Calculated properties

compound, symmetry, method, result
rhombohedral La2Cr2Co12Si3, R-3m, DFT-r2SCAN, density ρ 7.86 g/cm³; formation energy ΔE_cp relative to the most competing phases 171 meV per atom; cohesive energy 4.60 eV atom⁻¹; N(E_F) 1.15 per eV per atom
monoclinic HfMoO5, C2/c, DFT-r2SCAN, density ρ 5.20 g/cm³; formation energy ΔE_cp relative to the most competing phases 92 meV per atom; cohesive energy 6.47 eV atom⁻¹
hexagonal Sc2Nb2AlC2Cl, P63/mmc, DFT-PBEsol, density ρ 5.18 g/cm³; formation energy ΔE_cp relative to the most competing phases 20 meV per atom; N(E_F) 0.22 per eV per atom
rhombohedral NaSr6O6F, R-3, DFT-PBEsol, density ρ 4.74 g/cm³
monoclinic LaTaOF6, P21, DFT-r2SCAN, density ρ 5.02 g/cm³; formation energy ΔE_cp relative to the most competing phases 47 meV per atom; cohesive energy 6.08 eV atom⁻¹
rhombohedral ScBO, R-3m, DFT-r2SCAN, density ρ 3.63 g/cm³; formation energy ΔE_cp relative to the most competing phases 309 meV per atom; cohesive energy 6.50 eV atom⁻¹; N(E_F) 0.09 per eV per atom
orthorhombic V5W4S, Amm2, DFT-PBEsol, density ρ 12.12 g/cm³; formation energy ΔE_cp relative to the most competing phases 68 meV per atom; N(E_F) 0.69 per eV per atom
cubic NiIrPd6, Fm-3m, DFT-r2SCAN, density ρ 12.83 g/cm³; cohesive energy 4.47 eV atom⁻¹
orthorhombic Ta2WC2, Pnma, DFT-r2SCAN, density ρ 15.39 g/cm³; formation energy ΔE_cp relative to the most competing phases 57 meV per atom; cohesive energy 8.31 eV atom⁻¹; N(E_F) 0.39 per eV per atom
triclinic Li2NiCoO4, P-1, r2SCAN+U, density ρ 4.97 g/cm³
orthorhombic CaTiN2, Pmmn, DFT-r2SCAN, density ρ 3.60 g/cm³; formation energy ΔE_cp relative to the most competing phases -93 meV per atom; cohesive energy 5.73 eV atom⁻¹
orthorhombic CuMgVO4, Imma, r2SCAN+U, density ρ 4.60 g/cm³